- Ca2Co3Pb (space group #166): BEEF-vdW theoretical band gap Eg 0.00 eV
- BaMgSbH (space group #129): DFT-r2SCAN theoretical band gap Eg 1.26 eV
- perovskite-type RbNbO3 (space group #38): DFT-HSE06 theoretical band gap Eg 4.03 eV
- MnSeTe, sheet, two layers, parallel, Se over Te: DFT (LDA) theoretical band gap Eg 0.00 eV
- Ca2LaScCu2Se6 (space group Pm), 1 + 1 superlattice: SG4 theoretical band gap Eg 0.48 eV
- Rh2PtTi2Al2 (space group #11), 2 + 2 superlattice: HISS+SOC theoretical band gap Eg 0.38 eV
- LiSmTe2 (space group R-3m): DFT-PBEsol theoretical band gap Eg 0.00 eV
- Ba2AlGaSn2H2 (space group #156), 1 + 1 superlattice: DFT-r2SCAN theoretical band gap Eg 0.70 eV